First-principles data

According to HSE06 hybrid DFT, FeTe in #63 (at the lattice parameters of VTe) has a net magnetic moment μ of 0.02 μB per atom.